Al$_{4}$CuRu [P4/nmm, #129], (100)-oriented surface, 6.2 Å thick layer by r2SCAN+SOC => workfunction 4.36 eV
B$_{4}$Co$_{4}$ScY [P4/mmm, #123] by r2SCAN => density of states within about 0.4 eV of the Fermi energy 0.388 states/eV per atom
HfSTe [P3m1, #156] by PBE+D3(BJ) => V/N 25.1 Å³/atom
AlGa$_{7}$N$_{8}$ [Cm, #8], Si$_{N}$ center (site 2 of 6), 1 out of 24 by r2SCAN => lattice constant a 10.47 Å, b lattice parameter 6.428 Å, c-axis lattice parameter 7.609 Å, doped-site bond distance d$_{avg}$, averaged over the 4 nearest neighbours 2.248 Å, relative change in mean atomic volume 3.204 %
hafnium mononitride [P6$_{3}$/mmc, #194] by AM05 (remark: doubtful: it includes the strain energy of another functional's geometry) => formation energy from the elements -2.00 eV/atom; vs observed: HfN (B1, Fm-3m): formation enthalpy = -88.2 kcal/mol (298 K)
B$_{6}$N$_{5}$P, sheet by r2SCANh => electron affinity 1.38 eV
strontium sulfite [P2$_{1}$/m, #11], Vac$_{O}^{×}$ center (site 1 of 2), vs. pure elements, 30 atoms/cell by SevenNet-0+D3(BJ) (machine-learned potential) => defect formation energy 3.65 eV
LuO$_{8}$Si$_{2}$Ta [I-4m2, #119] by MACE-MPA-0 (machine-learned potential) => V/N 11.1 Å³/atom
Ge$_{4}$Si [C2/m, #12], Si$_{Ge}^{×}$ center (site 4 of 4), 30-atom supercell, Si-rich conditions by MACE-MPA-0 (machine-learned potential) => defect formation energy 0.02 eV
trirutile iron tellurate, Nb$_{Te}$ center, 1 out of 4 by PBE (remark: not the ground state) => density of states within about 0.4 eV of the Fermi energy 0.487 states/eV per atom, spin polarisation in the vicinity of the Fermi level -57.62 %, total magnetization of the cell 25.01 μB, maximum site-projected spin moment 3.531 μB
Ta2V3Mn [R-3m], neutral Mn-on-Ta antisite, 24-atom cell by r2SCAN => density of states within about 0.4 eV of the Fermi energy 0.619 states/eV per atom, spin polarisation in the vicinity of the Fermi level 23.48 %, total magnetization of the cell 3.301 μB, maximum site-projected spin moment 3.456 μB
wulfenite (PbMoO4) [I41/a], (001) surface, 9.0 Å film by B3LYP => calculated minimum direct band gap 4.182 eV
GaO$_{3}$Sc [R3c, #161] by SevenNet-0 (machine-learned potential) => formation energy from the elements -2.69 eV/atom
Bi2Sb2Se3Te3 [Cm], sheet, 1 layer by PBE+D3 (remark: doubtful) => E$_{vac}$ − E$_{VBM}$ 5.58 eV
sodium tetrabromogallate [Cmcm, #63] by PBE+D3(BJ) => calculated E$_{g}$ 3.14 eV
CoFe$_{4}$ [I4/m, #87] by PBE => density of states within about 0.4 eV of the Fermi energy 0.698 states/eV per atom, spin polarisation in the vicinity of the Fermi level -1.70 %, maximum site-projected spin moment 2.546 μB